Calculated properties

Compound  System  Functional  Remark  Result
C2H5(ads) on CH3-precovered Ru(0001) with a CH3 areal density of 5.9 × 10^14 cm⁻²  A = 1.02 nm²  RPBE//rev-vdW-DF2  the same calculation in rev-vdW-DF2 missed its lab check on clean surfaces  formation energy (against CH4(g) and H2(g)) 2.12 eV; change in adsorption energy from the clean surface (positive if weaker) 0.48 eV
AlH(CH3) adsorbate on Ni2Al3(10-11), Al-terminated  -  RPBE//rev-vdW-DF2  the same calculation in rev-vdW-DF2 missed its lab check  formation energy (against Al(s) and CH4(g)) -0.12 eV
CH3CH2O(ads) on (CH3)3CN-precovered Mo(110) with a (CH3)3CN areal density of 2.9 × 10^14 cm⁻²  A = 1.75 nm²  optB88-vdW//rev-vdW-DF2  the same calculation in rev-vdW-DF2 missed its lab check on clean surfaces  formation energy (against CH4(g), H2O(g) and H2(g)) 0.14 eV
Al(CH3)Cl adsorbed on the Al/Ru-terminated RuAl(110) surface  -  RPBE//rev-vdW-DF2  the same calculation in rev-vdW-DF2 missed its lab check  formation energy (against Al(s), CH4(g), HCl(g) and H2(g)) -1.54 eV
ZrHF3 on aluminum-terminated D0₂₃-structured ZrAl3(110)  -  RPBE//rev-vdW-DF2  the same calculation in rev-vdW-DF2 missed its lab check  formation energy (against Zr(s), HF(g) and H2(g)) -5.94 eV
interstitial O near the interface of amorphous La2O3 on amorphous SiO2  2.0 Å into the amorphous SiO2 from interface 1, bonded to 1 La + 1 O + 1 Si at charge 0, bonded to 2 Si at charge -2, Fermi level at the VBM of amorphous La2O3, against O2 molecules  DFT (r2SCAN)  one site in one model; the defect moves or rebonds away from this site; its depth differs with its charge; not checked against measurements  formation energy (charge -1) 2.16 eV
interstitial Cl in non-crystalline In2O3  site where the -1 charge state is a chloride anion, Cl coordinated to three In atoms at 2.62, 2.68 and 2.88 Å, E_F at the conduction band edge, with respect to 1/2 Cl2  HSE06 (relaxed in HSE06)  a learned potential made the glass; not checked against measurements; one site in one model; a lower form exists; includes a lasting rearrangement of the glass  formation energy (charge -1) -0.08 eV
interstitial O near the interface of Al2O3 on cation-terminated In0.5Ga0.5As(001)  9.0 Å into the In0.5Ga0.5As from interface 2, the lower cation-terminated (001) face of In0.5Ga0.5As against Al2O3, bonded to 1 As + 1 Ga at charge 0, bonded to 2 Ga + 2 In at charge -2, Fermi level at the VBM of In0.5Ga0.5As, against O2 molecules  HISS  one site in one model; not checked against measurements  formation energy (charge 0) -1.20 eV
O vacancy occupied by a single H atom in amorphous Ga-Sn-Zn-O (Ga:Sn:Zn = 1:2:4)  average over sites, Fermi energy at the conduction band bottom, with respect to ½O2 and ½H2  DD-PBE0  a learned potential made the glass; not checked against measurements  formation energy (charge +1) 3.60 eV
N on O's site near the interface of amorphous HfO2 on amorphous InGa3Zn2O8  0.6 Å into the amorphous InGa3Zn2O8 from interface 1, at a site bonded to 1 Ga + 1 Hf + 1 Zn, Fermi level at the VBM of amorphous InGa3Zn2O8, against N2 molecules and O2 molecules  HISS  one site in one model; not checked against measurements  formation energy (charge 0) 4.65 eV; formation energy (charge -1) 7.75 eV
CH2OH(ads) on CH2CHCH2-precovered Rh(211) with a CH2CHCH2 areal density of 2.8 × 10^14 cm⁻²  A = 1.07 nm²  rev-vdW-DF2  this method missed its lab check on clean surfaces  formation energy (against CH4(g), H2O(g) and H2(g)) 0.95 eV; change in adsorption energy from the clean surface (positive if weaker) 0.39 eV
CH3CH(CH3)NH on the Ni/Si-terminated NiSi(010) surface (b < a < c setting)  -  r2SCAN+rVV10//rev-vdW-DF2  the same calculation in rev-vdW-DF2 missed its lab check  formation energy (against CH4(g), NH3(g) and H2(g)) 0.79 eV